First-principles data

Sn3O2I2 in C2/m by rVV10 => average electron effective mass 0.25 m₀
LuZrTaO6 in P4_2nm by EV93 => average electron effective mass 1.76 m₀
YInOSe2 in P4/nmm by HSE06 => average electron effective mass 0.21 m₀
CsNaK2I4 in P2/m by LDA => average electron effective mass 0.31 m₀
In3GaP2Sb2 in C2 by r²SCAN => average electron effective mass 0.04 m₀
Li5PS in P4/mmm by rMGGAC => average electron effective mass 0.42 m₀
Sn2Pb3SeTe4 in R3m by LDA (remark: doubtful) => average electron effective mass 0.12 m₀
NaHClBr in Cm by GGA-PBEsol => average electron effective mass 0.40 m₀
KSrCO3F in P-6m2 by r²SCAN => average electron effective mass 0.61 m₀
Li2BiAsO6 in C2 by WC => average electron effective mass 0.48 m₀
Hg4Br3Cl3I2 in Fmm2 by rVV10 => average electron effective mass 0.18 m₀
SrCaAl4O8 in Pm by HSE06 (remark: doubtful) => average electron effective mass 0.47 m₀